Fe5PtPd3Ni [P4mm] was studied in SevenNet-l3i5 (machine-learned potential), where its lowest optical phonon at the zone centre (negative if imaginary) equals 41.32 cm⁻¹.
Ba2PtCu [R3m] was studied in r²SCAN, where its density of states within about 0.2 eV of the Fermi level equals 0.833 states/eV per atom, its mean Fermi velocity equals 3.431 10⁵ m/s, its shear modulus (Hill average) equals 6.78 GPa, its Young's modulus (Hill average) equals 18.21 GPa, its elastic constant C11 equals 52.18 GPa and its elastic constant C12 equals 23.23 GPa.
Within r²SCAN, ZrAg2Ga [Fm-3m] is found to have a calculated band gap of 0.00 eV.
Ta3Mo2CN4 [P3m1] was studied in BEEF-vdW, where its volume equals 10.8 Å³ per atom.
Ni6SiSb [P4/mmm] was studied in r²SCAN, where its density of states within about 0.2 eV of the Fermi level equals 0.521 states/eV per atom.
RaAgSF [P4/nmm] was studied in HSE, where its volume equals 22.5 Å³ per atom.
Within MACE-MPA-0 (machine-learned potential), Ag4InSn2Sb [I4/mmm] is found to have an energy of formation of 0.14 eV per atom.
Within GGA-PBEsol, CdZnS2 [P-4m2] ((110) biaxial strain, ε = +1.6%) is found to have a lowest optical phonon at the zone centre (negative if imaginary) of 44.11 cm⁻¹.